Simulation summary

crystal  case  method  remark  e²Qq/h of ¹¹⁵In [MHz]
bixbyite In2O3  Hf_In-O_i pair, charge 0, spin 1/2, on the In site with 6 O at a mean 2.19 Å, about C1 symmetry, nucleus: In with 6 O at 2.12 to 2.27 Å, 2.58 Å from the atom with the most spin  DD-PBE0 on HSE06 geometries  this charge is never the stable one; the sign means little, as η is near 1  -157